First-principles data

Compound	Case	Method	Remark	Binding energy E_b of the iodine 3d5/2 level with respect to the vacuum level of the surface without adsorbates (calibrated to one measured line) [eV]
bare wurtzite ZnO(10-10)	I atom (in H2ISi; bonded to Si, and to Zn of the surface) of reacted SiH2I2 (split into H2ISi (on O and Zn) and I (on Zn)), coverage 0.75 per nm²	HSE06 ΔSCF on r2SCAN+rVV10 geometries	its lab check passed, but had no case like this; other products may be lower	625.86
Si0.5Ge0.5(100)-(2×1):Cl with one Cl per dimer atom	I atom (in H2ISi; bonded to Si) of reacted SiH2I2 (split into ClH2ISi (with Cl from the slab, with no bond to the surface) and I (on Ge)), coverage = 0.82/nm2	PBEsol ΔSCF on r2SCAN+rVV10 geometries	its lab check passed, but had no case like this; one random arrangement of the alloy; other products may be lower	625.70